First-principles data

The reaction Ge-H* + MoCl5 → Ge-MoCl4* + HCl on Si0.5Ge0.5(100) with OH on each dimer's Si and H on its Ge, on alternate sides of the row (simulation cell cross-section 1.22 nm²) was studied in HSE06-D3(BJ)//r²SCAN+rVV10 (remark: r2SCAN+rVV10 missed its lab check on barriers; a higher saddle may lie on the way; an unconfirmed saddle; its electronic state is in doubt; one random arrangement of the alloy), where its transition-state energy relative to the adsorbed state equals 0.77 eV.

Within optB88-vdW//r²SCAN+rVV10, the reaction Mo(NMe2)4 → C8H23MoN4* + H* (by C-H scission; Mo(NMe2)4 = tetrakis(dimethylamido)molybdenum) at a full inhibitor layer of aniline (bound by aniline → C6H6N* + ½ H2; 2.7 per nm²), less one molecule per cell, on bare W(110) (1.48 nm² cell) (remark: not checked against measurements; an unconfirmed saddle; its electronic state is in doubt) is found to have a transition-state energy relative to the adsorbed state of 0.72 eV.

The reaction N-H* + Hf(NEtMe)4 → N-Hf(NEtMe)3* + HNEtMe (Hf(NEtMe)4 = tetrakis(ethylmethylamido)hafnium) on α-cristobalite SiO2(101) with 4.9 NH2 per nm² (1.63 nm² cell) was studied in rev-vdW-DF2//r²SCAN+rVV10 (remark: r2SCAN+rVV10 missed its lab check on barriers; the slab has a lower form; the surface is metastable, as it has a lower form), where its transition-state energy relative to the adsorbed state equals 0.40 eV and its ΔE‡ relative to the separated reactants equals -0.32 eV.

The reaction RuCpEt(CO)2 → C9H9O2Ru* + H* (by C-H scission; RuCpEt(CO)2 = dicarbonyl(cyclopentadienyl)(ethyl)ruthenium) on clean Co(0001) surface (simulation cell cross-section 0.84 nm²) was studied in RPBE//r²SCAN+rVV10 (remark: r2SCAN+rVV10 missed its lab check on barriers), where its transition-state energy relative to the adsorbed state equals 0.42 eV and its ΔE‡ relative to the separated reactants equals 0.85 eV.

Within ωB97M-V//r²SCAN+rVV10, the reaction HfCp(NMe2)3 → Hf(C5H5)(NMe2)2* + NMe2* (HfCp(NMe2)3 = (cyclopentadienyl)tris(dimethylamido)hafnium) on hydroxylated monoclinic HfO2(-111) surface with 2.3 terminal and 2.3 bridging OH groups per nm² (simulation cell cross-section 1.31 nm²) (remark: r2SCAN+rVV10 missed its lab check on barriers) is found to have a transition-state energy relative to the adsorbed state of 0.53 eV and a ΔE‡ relative to the separated reactants of -1.12 eV.

Within HSE06-D3(BJ)//r²SCAN+rVV10, the reaction Ge-H* + AsH3 → Ge-AsH2* + H2 on Ge(100)-(2×1), with one H on each dimer atom (1.28 nm² cell) (remark: r2SCAN+rVV10 missed its lab check on barriers; a lower path may exist) is found to have a transition-state energy relative to the adsorbed state of 1.98 eV and a ΔE‡ relative to the separated reactants of 1.62 eV.

Within rev-vdW-DF2//r²SCAN+rVV10, the reaction [C6H5O3P]H* + MoCl5 → [C6H5O3P]MoCl4* + HCl at a full inhibitor layer of phenylphosphonic acid (bound by PhPO3H2 → PC6H6O3* + ½ H2; 4.5 per nm²), less one molecule per cell, on bare TiN(100) (1.78 nm² cell) (remark: not checked against measurements; an unconfirmed saddle; the adsorbed precursor is ionized, so this holds only at about one per cell) is found to have a transition-state energy relative to the adsorbed state of 2.32 eV.

Within RPBE//r²SCAN+rVV10, the reaction MoOCl4 → MoCl4* + O* on clean Rh(111) surface (simulation cell cross-section 0.99 nm²) (remark: r2SCAN+rVV10 missed its lab check on barriers; a lower path may exist; a lower, reacted state exists; its electronic state is in doubt; r2SCAN+rVV10's magnetism here may be an artefact) is found to have a transition-state energy relative to the adsorbed state of 0.78 eV.

The reaction N-H* + HfCp(NMe2)3 → N-Hf(C5H5)(NMe2)2* + HNMe2 (HfCp(NMe2)3 = (cyclopentadienyl)tris(dimethylamido)hafnium) on Cl/NH-terminated β-Si3N4(0001) (6.0 Cl nm⁻², 6.0 NH nm⁻²) (simulation cell cross-section 1.50 nm²) was studied in ωB97M-V//r²SCAN+rVV10 (remark: r2SCAN+rVV10 missed its lab check on barriers; a higher saddle may lie on the way; an unconfirmed saddle), where its transition-state energy relative to the adsorbed state equals 3.37 eV and its ΔE‡ relative to the separated reactants equals 2.64 eV.

Within ωB97M-V//r²SCAN+rVV10, the reaction MoO2(acac)2 → MoO2(acac)* + acac* (MoO2(acac)2 = bis(acetylacetonato)dioxomolybdenum) on amorphous WO3 with 4.1 OH per nm² (a model of tungsten's native oxide) (1.46 nm² cell) (remark: r2SCAN+rVV10 missed its lab check on barriers; a higher saddle may lie on the way; an approximate top, which may be no true saddle; one patch of a glass that a learned potential made) is found to have a transition-state energy relative to the adsorbed state of 0.81 eV and a ΔE‡ relative to the separated reactants of -0.59 eV.

The reaction Hf(NEtMe)4 → C12H31HfN4* + H* (by C-H scission; Hf(NEtMe)4 = tetrakis(ethylmethylamido)hafnium) on NiAl(110) (clean surface) (simulation cell cross-section 0.92 nm²) was studied in RPBE//r²SCAN+rVV10 (remark: r2SCAN+rVV10 missed its lab check on barriers; crowded by its periodic images), where its transition-state energy relative to the adsorbed state equals 0.96 eV and its ΔE‡ relative to the separated reactants equals 2.05 eV.

The reaction Hf(NEtMe)4 → C12H31HfN4* + H* (by C-H scission; Hf(NEtMe)4 = tetrakis(ethylmethylamido)hafnium) on non-crystalline RuO2 skin on Ru(0001) carrying 3.8 OH groups per nm² (native oxide of ruthenium, modelled) (simulation cell cross-section 1.57 nm²) was studied in optB88-vdW//r²SCAN+rVV10 (remark: r2SCAN+rVV10 missed its lab check on barriers; a lower, reacted state exists; a structure isn't fully relaxed; includes a change of the surface's moments; includes a rearrangement of the surface; its electronic state is in doubt; one patch of a glass that a learned potential made), where its transition-state energy relative to the adsorbed state equals 0.10 eV.